## free-standing (101) slab of polar orthorhombic (Pca21) ZrO2 with 8 cation layers, c as the polar axis, 3 O removed from each side per 37 Å² cell, 2 F added for every O removed
r²SCAN+rVV10 results
remark: not checked against measurements; it may have no barrier to the lower form; only metastable; the k-mesh can miss a band edge
electron affinity (from the bulk band edge, polarization's positive face): 4.47 eV
electron affinity (from the bulk band edge, polarization's negative face): 5.51 eV

## free-standing HfO2 slab (parent phase: monoclinic P21/c, orientation: (-101), cation layers: 8), adsorbate density 1 H2O/35 Å² on each face
r²SCAN+rVV10 results
remark: not checked against measurements; sensitive to the arrangement of H; the k-mesh can miss a band edge
electron affinity (from the bulk band edge, mean of both faces): 2.44 eV

## a free-standing (101) film of 4 cation layers cut from polar orthorhombic (Pca21) Hf0.5Zr0.5O2, polar axis c, Hf and Zr in alternate planes, with 1 × (F⁻ added on the positive face and O replaced by F on the negative face) per 37 Å² cell
one-shot HSE06 on r²SCAN+rVV10 orbitals and geometries results
remark: not checked against measurements; the k-mesh can miss a band edge
electron affinity (from the bulk band edge, polarization's positive face): 2.24 eV
electron affinity (from the bulk band edge, polarization's negative face): 3.17 eV